Computed values

La atom inserted into amorphous Ta4N5, relaxed from the largest voids, mean over sites by PBEsol on r2SCAN geometries (remark: the same calculation in r2SCAN missed its lab check; a learned potential made the glass; other atoms move most in some hops; an estimate, as the glass settled further at some sites; single hops understate the barrier to diffusion) → solution energy at the easiest hop's saddle (against bulk La) 0.82 eV
reaction AlI* → Al* + I* on Al-terminated Al3Ta(110) precovered with 17.2 Al per nm², 1.4 nm² cell by r2SCAN+rVV10//rev-vdW-DF2 (remark: the same calculation in rev-vdW-DF2 missed its lab check on clean surfaces' barriers; the surface itself rearranges; the clean surface's value is doubtful) → energy of the transition state less that on the clean surface, both relative to the gas 0.47 eV
zinc blende InAs, H replacing As (H_As), neutral, H relaxed off the site, like an interstitial beside a vacancy, 1e20 defects/cm³ by PBEsol (partly with r2SCAN force constants) + T-matrix and Boltzmann transport (remark: the same calculation in r2SCAN missed its lab check; from a small supercell, whose images affect the defect strongly; the host's gap nearly or wholly closes in this functional; rough, as a distortion around the defect is nearly unstable) → lattice thermal conductivity at 200 K 11.4 W/(m K), lattice thermal conductivity at 400 K 6.78 W/(m K), lattice thermal conductivity at 600 K 4.84 W/(m K)
Ge at the Ru/TiN coincidence phase boundary, (0001) plane of Ru against the N-terminated (111) plane of TiN, one solute atom per 1.01 nm², matched at 16:13 surface cells, rotated by 13.9°, TiN strained by 0.3% and 0.3% by RPBE (remark: not checked against measurements; an idealized interface, with no sites tried inside the TiN) → segregation energy from a substitutional site in bulk Ru (negative if bound) (most stable site) -0.32 eV
a-Ga-Zn-O (cation ratio Ga:Zn = 1:5), O atom (bonded to 4 Zn; 2.10 Å from the defect) at interstitial H (charge -1; as a hydroxyl; nearest metals Zn at 2.4 Å, Zn at 2.5 Å, Zn at 2.6 Å, Zn at 2.6 Å and Zn at 2.8 Å) by HSE06 on r2SCAN geometries (remark: such values missed their lab check; a learned potential made the glass; it may ionize in a larger cell; metals trap two of the electrons, and in HSE06 such forms are almost never as stable as charge +1; includes a lasting rearrangement of the glass) → quadrupole coupling C_Q of ¹⁷O -1.21 MHz
hydrogenated amorphous silicon carbonitride (a-SiCN:H, 21 at.% H, Si46N32C26H28 cell), reaction Si-H + H2 → Si-H + H2 of one molecule with one Si-H bond, at one 1.46 Å bond picked for a low product, with the attacked Si bonded to 1 H, 2 N and 1 C, and the leaving H to 1 Si by r2SCAN+rVV10 (remark: the glass is a bond-switching model; this glass's gap and easiest reactions may be those of defects) → theoretical gap of the cell at Γ (before the molecule comes) 1.75 eV, theoretical gap of the cell at Γ (with the molecule beside it, before it reacts) 1.75 eV, theoretical gap of the cell at Γ (at the transition state) 1.61 eV, theoretical gap of the cell at Γ (in the product) 1.75 eV
zinc blende BAs, Ti replacing B (Ti_B), net spin 0 μB at charge +1 and 1 μB at charge 0, in a metastable form at charge 0 by DD-r2SCAN (remark: it has rearranged away from the named sites; such values missed their lab check) → vertical emission energy if radiative (electron capture at charge +1) 0.95 eV, vertical photoionization energy (electron release from charge 0) 1.28 eV, vertical emission energy if radiative (hole capture at charge 0) 0.60 eV, vertical photoionization energy (hole release from charge +1) 0.93 eV
Ru (P6_3/mmc), iridium atoms randomly occupying ruthenium lattice sites, 6.2 per 100 lattice sites by LDA on PBEsol geometries → density of states at the Fermi level 0.91 states/(eV atom)
O interstitial in low-density amorphous InGaZnO4 (5.53 g/cm³), at a site where it rests at charge 0 as a peroxide ion, with O bonded to Zn at 1.98 Å, In at 2.17 Å, and O bonded to Ga at 1.99 Å, Zn at 2.05 Å, In at 2.57 Å by r2SCAN (remark: a learned potential made the glass; not checked against measurements, and a related check on crystals missed; a single hole may be bound too weakly; one site in one model) → effective correlation energy U -0.09 eV
elementary step MoI4(ads) + SiI3(ads) → MoI3(ads) + SiI4(ads) on Si-terminated hexagonal MoSi2(10-11) by r2SCAN+rVV10//rev-vdW-DF2 (remark: the same calculation in rev-vdW-DF2 missed its lab check; the surface itself rearranges; an adsorbate has partly split) → activation barrier from the separately adsorbed reactants 2.09 eV
amorphous TiSi2O6, one Xe atom, at one cell's bottleneck, in a ring of 2 Ti, 4 Si and 6 O atoms, centred 1.86 Å from the nearest atom of the undisturbed glass, closest contact Xe to O 2.79 Å by r2SCAN on r2SCAN+rVV10 geometries (remark: not checked against measurements; a learned potential made the glass) → barrier to permeation (highest point of the easiest path through the glass, relative to the free gas) 3.65 eV, barrier to diffusion (highest point of the easiest path through the glass, relative to the lowest site) 3.46 eV
gas-phase reaction Hf(CH3)2Cp2 + Si(OH)3(Si(OH)3) → Hf(Si(OH)3)(CH3)2Cp + Si(OH)3(cyclo[CHCHCHCHCH]), second reactant: a molecular model of an oxygen vacancy, which is an Si-Si bond; surface modeled: silica by PBE0-D3(BJ)//ωB97X-D3(BJ) (remark: not checked against measurements; the saddle lies below the separated products; another of the model's groups binds in the highest saddle, which may lie too low; part of the path wasn't followed, so the barrier may be higher; a far lower saddle may exist) → activation enthalpy at 298 K (from separated reactants, singlet path) 119.9 kJ/mol
rock salt MgO, B–Na complex (B_Mg–Na_Mg), in its lowest form at each charge by HSE06 (remark: the supercell may bias an open shell's anisotropy; not checked against measurements) → transition level above the valence band top at a hydrostatic volume change of -1.5% (+1/0) 0.275 eV, transition level above the valence band top at a hydrostatic volume change of +1.5% (+1/0) 0.351 eV, transition level above the valence band top at -2% biaxial strain in the (001) plane in the most favourable orientation (+1/0) 0.195 eV, transition level above the valence band top at +2% biaxial strain in the (001) plane in the most favourable orientation (+1/0) 0.396 eV, transition level above the valence band top at -1% strain under uniaxial stress along [110] in the most favourable orientation (+1/0) 0.258 eV, transition level above the valence band top at +1% strain under uniaxial stress along [110] in the most favourable orientation (+1/0) 0.286 eV
hydroxylated (0001) surface of hexagonal La2O3 with 10.0 OH groups per nm², Cl atom (in Cl3Ti; bonded to Ti) of the adsorbed product of the step O-H* + TiCl4 → O-TiCl3* + HCl, coverage 0.83 per nm² by r2SCAN ΔSCF on r2SCAN+rVV10 geometries (remark: its lab check passed, but had no case like this; one of several forms of this termination; the surface is metastable, as it has a lower form; the product may have lower forms; a little less sure, as it converged slowly) → core-level Cl 2p3/2 binding energy (from the vacuum level of the adsorbate-free surface, calibrated to one measured line) 201.61 eV
(110) CuCl, reaction Cu(acnac)* → Cu vacancy + Cu(acnac)(g) (acnac = 4-iminopent-2-en-2-olate) at a top Cu atom (originally bonded to 3 Cl), 1.60 nm² cell by ωB97M-V//r2SCAN+rVV10 (remark: not checked against measurements; the whole slab distorted, so it may not be the real surface) → desorption energy of the etch product 2.33 eV
α-quartz SiO2(0001) with 9.7 geminal silanols per nm² after substituting F for 6.3 OH per nm², one impact of a neutral 50 eV Ar atom, incident along the normal, on a line that passes 0.42 Å from F at the top and 1.70 Å from H 0.1 Å below the top, slab at 0 K by PBEsol on r2SCAN geometries (remark: not checked against measurements; a longer run might end differently; one trajectory, not a mean) → lasting energy change (of the relaxed slab and whatever left it, at rest, over the untouched slab and the free projectile) 0.28 eV
amorphous Al2O3 with 7.2 OH groups/nm², N atom (in C12H31MoN4; bonded to 2 C and Mo; accepting an H bond from O) of reacted Mo(NtBu)2(NMe2)2 (turned into C12H31MoN4 (with H from the slab, on O)), coverage 0.45 per nm² by HSE06 ΔSCF on r2SCAN+rVV10 geometries (remark: its lab check passed, but had no case like this; one small patch, and a learned potential made the glass; the surface is metastable, as it has a lower form; other products may be lower) → core-level N 1s binding energy (from the vacuum level of the adsorbate-free surface, calibrated to one measured line) 403.43 eV
a-In-Ga-O (cation ratio In:Ga = 2:1), H atom (of a hydroxyl; nearest O at 0.981 and 1.99 Å; its O has In at 2.19 Å (which has 6 O), In at 2.23 Å (6 O), Ga at 2.24 Å (6 O)) at interstitial H (charge -1; as a hydroxyl; nearest metals Ga at 2.6 Å, In at 2.7 Å, In at 2.7 Å, In at 2.8 Å and Ga at 3.0 Å) by HSE06 on r2SCAN geometries (remark: such values missed their lab check, which had only other elements; a learned potential made the glass; it may ionize in a larger cell; metals trap two of the electrons, and in HSE06 such forms are almost never as stable as charge +1) → quadrupole coupling C_Q of ²H 0.250 MHz, field-gradient asymmetry η 0.04
Zr(NEtMe)4 adsorbed on fluorinated rutile SnO2(110), with 4.7 terminal F and 4.7 bridging F per nm², coverage 0.58 per nm², intact by r2SCAN+rVV10 (remark: a lower structure may have been missed; at best metastable, as a reacted form is lower in r2SCAN+rVV10) → shortest bond from adsorbate Zr to surface F 2.17 Å, largest change in Zr-N bond length on adsorption 0.304 Å, largest change in C-N bond length on adsorption 0.016 Å, largest change in C-H bond length on adsorption -0.015 Å
m-HfO2, S–Sr complex (S_O–Sr_Hf), charge +1, spin 1/2, on the O site with 3 Hf at a mean 2.08 Å, about C1 symmetry, nucleus: Hf with 7 O at 2.09 to 2.25 Å and 1 S at 2.57 Å, 2.57 Å from the atom with the most spin by DD-PBE0 on HSE06 geometries (remark: this charge is never the stable one) → net spin on the atom (in its Voronoi cell) 0.002 electrons
amorphous In-Ga-Zn oxide (In:Ga:Zn = 4:1:1), O atom (bonded to 4 In at 2.03 to 2.58 Å), defect-free, quenched sample 6 by r2SCAN with semicore states (remark: such values missed their lab check; a learned potential made the glass) → quadrupole coupling C_Q of ¹⁷O 2.14 MHz
Al(CH3CH(CH2)CH3)* + H* → Al* + CH3CH(CH3)CH3* on Al/Ru-terminated RuAl(110) by rev-vdW-DF2 → Al-C distance in the transition state (breaking bond) 2.31 Å, C-H distance in the transition state (forming bond) 1.50 Å, magnitude of the transition state's imaginary frequency (rigid slab) 1263 cm-1, net Bader charge on the adsorbate in the transition state 0.89 e, zero-point correction to the forward barrier -0.07 eV
reaction of Hf(CH3O)2Cl2 with CH3OH to form Hf(CH3O)3Cl and HCl in the gas phase by ωB97X-D3(BJ) → activation entropy at 298 K and 1 bar (from separated reactants, singlet path) -162.7 J/(mol K), zero-point contribution to the activation enthalpy (from separated reactants, singlet path) -6.9 kJ/mol
zinc-blende GaP (F-43m), Ta on Ga's site, charge +2, atom: Ga with 4 P at 2.35 to 2.43 Å, 3.9 Å from the defect by PBEsol ΔSCF on r2SCAN geometries (remark: such values missed their lab check, which had only other elements; one k-point can split like atoms by about 0.3 eV) → core-level Ga 2p binding-energy shift (relative to the perfect crystal) 0.58 eV